First-principles data

| compound | symmetry | functional | shear modulus [GPa] | Young's modulus of elasticity [GPa] |
|---|---|---|---|---|
| SbTe5 | C2221 | r2SCAN+D4 | 8 | 19 |
| trigonal Ni$_5$Ag$_3$ZnIn$_9$Sn$_2$ | P3m1 | r²SCAN | 39 | 103 |